First-principles data

* CuBr2, freestanding sheet: GGA-PBE lowest q = 0 optical phonon frequency ν_opt (minus sign if imaginary) 33.37 cm-1
* BaPbZrNbO6 (#216): SevenNet-l3i5 (machine-learned potential) lowest q = 0 optical phonon frequency ν_opt (minus sign if imaginary) -49.36 cm-1
* PbGe7 (#38): PET-MAD-S 1.6 (machine-learned potential) lowest q = 0 optical phonon frequency ν_opt (minus sign if imaginary) 32.08 cm-1
* Cd2ZnS2Se (P3m1), +2.4% uniaxial strain along [11-20]: GGA-PBE lowest q = 0 optical phonon frequency ν_opt (minus sign if imaginary) 38.33 cm-1
* Sn2SSe (#123): GGA-PBE lowest q = 0 optical phonon frequency ν_opt (minus sign if imaginary) -97.18 cm-1
* Al2CS (#160), +2% [11-20] uniaxial strain: optB86b-vdW lowest q = 0 optical phonon frequency ν_opt (minus sign if imaginary) 143.0 cm-1
* BaSnCO (#156): SevenNet-0 (machine-learned potential) lowest q = 0 optical phonon frequency ν_opt (minus sign if imaginary) 66.25 cm-1
* Cu2O (Pn-3m), -1.5% uniaxial strain along [001]: PBE+D3(BJ) lowest q = 0 optical phonon frequency ν_opt (minus sign if imaginary) 63.41 cm-1
* HfSSe, freestanding sheet, uniaxial Δa/a_0 = +1.6%, with a the shortest lattice vector: LDA lowest q = 0 optical phonon frequency ν_opt (minus sign if imaginary) 51.84 cm-1
* Hf3TiS4Se4 (P3m1): PBE+D3(BJ) (remark: doubtful: the k-mesh, or the interpolation on it, may be too coarse) lowest q = 0 optical phonon frequency ν_opt (minus sign if imaginary) -64.75 cm-1
* CaIn2P2 (#194): PET-MAD-S 1.6 (machine-learned potential) lowest q = 0 optical phonon frequency ν_opt (minus sign if imaginary) 37.31 cm-1
* h-BN-type MgO: r²SCAN lowest q = 0 optical phonon frequency ν_opt (minus sign if imaginary) 297.7 cm-1
* InTe, freestanding sheet: LDA lowest q = 0 optical phonon frequency ν_opt (minus sign if imaginary) 32.43 cm-1
* Ni2SSe (#187), under an applied pressure of 1.5 GPa: PET-MAD-S 1.6 (machine-learned potential) lowest q = 0 optical phonon frequency ν_opt (minus sign if imaginary) 101.8 cm-1
* LiBiO3 (#161), at the lattice parameters of LiNbO3: GGA-PBEsol lowest q = 0 optical phonon frequency ν_opt (minus sign if imaginary) 159.6 cm-1
* orthorhombic SiS2 (Ibam): rVV10 lowest q = 0 optical phonon frequency ν_opt (minus sign if imaginary) 82.02 cm-1
* HfZrO4 (#166), under an applied pressure of 3 GPa: r²SCAN lowest q = 0 optical phonon frequency ν_opt (minus sign if imaginary) 111.4 cm-1
* zinc-blende MnN (F-43m), -1% biaxial strain in the (110) plane: GGA-PBEsol lowest q = 0 optical phonon frequency ν_opt (minus sign if imaginary) 512.1 cm-1
* Rb2Mg2SbBi (P4mm), -2% uniaxial strain along [001]: PET-MAD-S 1.6 (machine-learned potential) lowest q = 0 optical phonon frequency ν_opt (minus sign if imaginary) 60.47 cm-1
* delafossite AgInO2 (#166): PET-OMat-S (machine-learned potential) lowest q = 0 optical phonon frequency ν_opt (minus sign if imaginary) 79.15 cm-1
* ZrTiO4 (#65): GGA-PBEsol lowest q = 0 optical phonon frequency ν_opt (minus sign if imaginary) -180.4 cm-1
* InGaSeTe (R3m), +1% biaxial strain in the (0001) plane: PET-OMAD-S+D3(BJ) (machine-learned potential) lowest q = 0 optical phonon frequency ν_opt (minus sign if imaginary) 37.31 cm-1
* NaCl, +2% [001] uniaxial strain: MS2 lowest q = 0 optical phonon frequency ν_opt (minus sign if imaginary) 144.2 cm-1
* Ga2AlBAs4 (#25): rVV10 lowest q = 0 optical phonon frequency ν_opt (minus sign if imaginary) -164.3 cm-1
* Fe2Co3Au3 (#99): EAM (force field) (remark: doubtful: it relaxed to a cell whose proportions differ from the given one's by over 8%) lowest q = 0 optical phonon frequency ν_opt (minus sign if imaginary) 83.36 cm-1
* Ca2FeO2Cl2 (#139): MACE-MPA-0 (machine-learned potential) lowest q = 0 optical phonon frequency ν_opt (minus sign if imaginary) 73.96 cm-1
* InGaO3 (#161), +3% [0001] uniaxial strain: MACE-MPA-0 (machine-learned potential) lowest q = 0 optical phonon frequency ν_opt (minus sign if imaginary) 122.9 cm-1
* LiCa3MgB3N6 (R-3m), +1.2% biaxial strain in the (0001) plane: r²SCAN lowest q = 0 optical phonon frequency ν_opt (minus sign if imaginary) 117.9 cm-1, ε_∞ (isotropic average) 4.139, mean long-wavelength refractive index 2.034, birefringence (n_e − n_o) -0.034
* YCd3 (#225), under an applied pressure of 4 GPa: GGA-PBEsol lowest q = 0 optical phonon frequency ν_opt (minus sign if imaginary) 112.7 cm-1
* Hg6SeS2Te3 (P31m): Stillinger-Weber (force field) lowest q = 0 optical phonon frequency ν_opt (minus sign if imaginary) 43.66 cm-1
* InAlN2 (#166): GGA-PBEsol lowest q = 0 optical phonon frequency ν_opt (minus sign if imaginary) 109.2 cm-1
* Ru2AsSi (#225): GGA-PBE lowest q = 0 optical phonon frequency ν_opt (minus sign if imaginary) 155.0 cm-1